formula & functional & remark & n-SBH [eV] & p-SBH [eV] \\
\hline
Ir₃Si(001)/hexagonal CdSe(112̄0) & r2SCAN+rVV10 with HSE06 band edges & this method failed a lab check: a barrier's change between two metals on one substrate & -0.36 & 1.82 \\
YZn(100)/ferroelectric orthorhombic ZrO₂(100) & r2SCAN+rVV10 with HSE06 band edges & this method failed a lab check: a barrier's change between two metals on one substrate & 0.94 & 4.56 \\
Pnma Pd3B(001) on Pna21 CdP2(100) & r2SCAN+rVV10 with HSE06 band edges & this method failed a lab check: a barrier's change between two metals on one substrate & 1.18 & 0.94 \\
NdSb(100)/BaZrO₃(100) & r2SCAN+rVV10 with HSE06 band edges & this method failed a lab check: a barrier's change between two metals on one substrate; 4f levels left out & 0.72 & 3.96 \\
HfAl₃/Si(001) Schottky junction & r2SCAN with HSE06 band edges & this method failed its lab check & 0.04 & 1.08 \\
Sc₂Pt/4H-SiC(0001̄) Schottky junction & r2SCAN with HSE06 band edges & this method failed its lab check & 1.32 & 1.81 \\
TiNi2Ga on c-BN(001) & r2SCAN with HSE06 band edges & this method failed its lab check & 2.98 & 2.80 \\
Ru/c-BN(001) Schottky junction & r2SCAN with HSE06 band edges & this method failed its lab check & 3.54 & 2.24 \\